Computed values

Formula & Space group & System & Method & Remark & Result \\
\hline
MgCs2Cl4 & Pnma, no. 62 & - & r²SCAN+rVV10 & - & vibrational free energy (50 K) 22 meV/atom; vibrational free energy (100 K) 14 meV/atom; vibrational free energy (200 K) -17 meV/atom; vibrational free energy (298 K) -59 meV/atom; vibrational free energy (600 K) -230 meV/atom; vibrational free energy (1000 K) -516 meV/atom \\
Ag2BaSe2 & P-3m1, no. 164 & holes in the valence band & r²SCAN + SOC & The undoped crystal's own electrons and holes change the coefficient by 10 μV/K or more up to 10¹⁸ per cm³ at 900 K, and the second set's often at heavier doping and lower temperature too. Those values hang on the gap, and on giving electrons and holes the same relaxation time. r2SCAN usually makes a gap too narrow. HSE06 gives these bands a gap of 1.50 eV & Seebeck coefficient at 300 K (doping 1e+18 per cm³) 433 μV/K; Seebeck coefficient at 300 K (doping 1e+19 per cm³) 252 μV/K; Seebeck coefficient at 300 K (doping 1e+20 per cm³) 130 μV/K; Seebeck coefficient at 300 K (doping 1e+21 per cm³) 64 μV/K \\